DFT results

Ti2WMoSi4 [Pm, monoclinic] by GGA-PBE -> heat of formation -0.45 eV per atom
HfZrSnSe6 [P3m1, trigonal] by r²SCAN+D3(BJ) -> heat of formation -1.19 eV per atom
ZrAg [R-3m] by optB88-vdW (remark: doubtful: it includes the strain energy of another functional's geometry) -> heat of formation 0.07 eV per atom
α-cristobalite SiO2 [P41212] by LDA (remark: doubtful: it includes the strain energy of another functional's geometry) -> heat of formation -3.14 eV per atom; vs experimental value: formation enthalpy -909.5 kJ/mol, or -3.142 eV/atom (α-cristobalite, 298 K)
Cs2RbMnO3 [P212121] by PBE+U -> heat of formation -1.61 eV per atom
Ga2AlAs3 [Cm, monoclinic], Cm order with 50% unlike pairs by SevenNet-0 (machine-learned potential) -> heat of formation -0.40 eV per atom
RbYCdN2 [P-4m2, tetragonal] by GGA-PBEsol -> heat of formation -0.41 eV per atom
TiTaC2 [P4/mmm, tetragonal] by PET-OMAD-S (machine-learned potential) -> heat of formation -0.89 eV per atom
Rb2AgVO4 [Cmc21, orthorhombic] by PBE+U -> heat of formation -1.93 eV per atom
orthorhombic LiInS2 by SevenNet-l3i5 (machine-learned potential) -> heat of formation -0.95 eV per atom
In4Ga4As3Sb5 [Pmm2, orthorhombic] by PET-OMat-S (machine-learned potential) -> heat of formation -0.15 eV per atom
Hf2ZrC3 [P21/m, monoclinic] by MACE-MPA-0 (machine-learned potential) -> heat of formation -0.98 eV per atom
ZnSnO2 [P4mm, tetragonal] by PBEsol+D3(BJ) (remark: doubtful: it includes the strain energy of another functional's geometry) -> heat of formation -1.15 eV per atom
Ru3Co2Ni [P-3m1, trigonal] by optB86b-vdW (remark: doubtful: it includes the strain energy of another functional's geometry) -> heat of formation 0.27 eV per atom
Zn7Se2Te5 [R3m] by PET-OMat-S (machine-learned potential) -> heat of formation -0.52 eV per atom
Ba2AlTaO6 [P4/mmm, tetragonal] by rSCAN -> heat of formation -3.25 eV per atom